Simulation summary

## uncovered (111) face of CoSi2 with a terminal silicon–cobalt–silicon trilayer, surface Si atom (bonded to 3 Co and 2 Si, and to Cl and Ti of the adsorbate; level with the adsorbate-free surface's top heavy atom; one of 2 alike) beside intact adsorbed TiCl4, θ = 0.91 nm⁻²
r²SCAN+rVV10 results
remark: at best metastable, as a reacted form is lower
minimum bond distance r_min(Si–Co): 2.24 Å
largest bonded Si–Co distance: 2.29 Å
Si-Si bond length (min): 2.56 Å
longest Si-Si bond distance: 2.58 Å
Si–Cl bond length to the adsorbate: 2.25 Å
Si–Ti bond length to the adsorbate: 2.89 Å